Compound & Symmetry & Case & Theory & Remark & Result \\
\hline
reaction MoO2(acac)2* → MoO(acac)2* + O* on Mo(321) precovered with 1.2 acac per nm² & - & 1.67 nm² cell, acac: acetylacetonate & r2SCAN+rVV10//rev-vdW-DF2 & the same calculation in rev-vdW-DF2 missed its lab check on clean surfaces' barriers; the saddle has no imaginary mode on a rigid slab & ETS − EIS, with the adsorbed reactant as initial state 0.76 eV; transition-state energy relative to the gas-phase reactant -6.24 eV \\
reaction Ir(MeCp)(cod)* + O* → Ir(cod)* + cyclo[C(CH3)(O)CHCHCHCH]* on Ir(111) precovered with 7.4 O per nm² & - & 1.61 nm² cell, cod: 1,5-cyclooctadiene & harmonic transition-state theory on RPBE//rev-vdW-DF2 & includes a transfer of charge that depends on the cell, and is probably overstated; the barrier may be too high, as the path starts above the reactants' lowest state; the path may rise further; only an estimate, as no saddle converged; may be too fast, as any rise to the separated fragments isn't counted & log10 k_fwd (s⁻¹ per site, unit coverages) at 200 °C -20.9; log10 k_fwd (s⁻¹ per site, unit coverages) at 300 °C -14.9; log10 k_fwd (s⁻¹ per site, unit coverages) at 400 °C -10.7 \\
w-AlN & - & substitutional Na on the Al site (Na_Al), spin magnetic moments of 2 and 3 μB in charge states +2 and +1, respectively & HSE06 hybrid DFT & the spin is unsure; may be a broken-symmetry spin state; the carrier changes its orbital on the way; such barriers missed their lab check, and real ones can be far lower & classical barrier to hole trapping by the defect in charge state +1, from configuration-coordinate curves 0.08 eV; Marcus activation energy for hole capture by the defect in charge state +1 0.08 eV \\
reaction SiH2(SiH3)-SiH3 + HF (Si-Si cleavage, aqueous, Si cluster model) & - & explicit solvation by 6 further H2O, 1 mol dm⁻³ etchant, by an associative mechanism & r2SCAN-D4/SMD//B3LYP-D4 & this method missed its lab check & G_rel of the reactant complex (RC) at 25 °C, with the infinitely separated reactants set to zero 29.7 kJ mol⁻¹; Gibbs free energy of the first transition state (Si-F bond formation and 2 H transfers) relative to the separated reactants at 25 °C 85.3 kJ mol⁻¹; Gibbs free energy change for forming the intermediate adduct from the separated reactants at 25 °C 75.0 kJ mol⁻¹; Gibbs free energy of TS2 (Si–Si cleavage and H transfer) relative to the separated reactants at 25 °C 105.5 kJ mol⁻¹; free energy of the product complex with respect to the isolated reactants at 25 °C -29.9 kJ mol⁻¹ \\
wurtzite BeO & P63mc & B on Be's site next to B on Be's site, charge 0, atom: O with 1 B at 1.40 Å and 2 Be at 1.57 to 1.58 Å, 1.4 Å from the defect & PBEsol ΔSCF on r2SCAN geometries & such values missed their lab check & O 1s core-electron binding energy shift (ΔCEBE) relative to the pristine lattice -0.66 eV \\
Si & Fd-3m & Ni on Si's site at the perfect 60° dislocation, Burgers vector 1/2⟨110⟩, line along ⟨110⟩, glide plane (111), core structure: glide set, with a 5/7 ring and its core atoms paired along the line, one defect per 15.4 Å of line & HSE06 on r2SCAN geometries & the same calculation in r2SCAN missed its lab check & Eb to the dislocation (Eb > 0 attractive), EF at midgap, q_core = 0, q_bulk = -1 2.22 eV; dislocation binding energy of the defect with charge 0, positive if attractive 2.22 eV \\
an As dangling bond (backed by two Ga and one Al) with Se in place of the As near the interface of Al2O3 on As-terminated GaAs(001) & - & 1.0 Å into the GaAs from interface 2, the lower As-terminated (001) face of GaAs against Al2O3 & HSE06 hybrid DFT & one site in one model; not checked against measurements & passivation reaction energy (negative if exothermic) exchanging atoms with trigonal Se and grey As (Fermi level at mid-gap of GaAs) -0.61 eV \\
InAl3P4 (indium aluminum phosphide) & P-43m, #215 & substitutional Cr on the Al site (Cr_Al), atomically ordered alloy, each species in equilibrium with its pure elemental phase & r2SCAN with HSE06 band edges & not checked against measurements & midgap formation energy 1.81 eV; most stable charge state with the Fermi level at midgap 0.00 e \\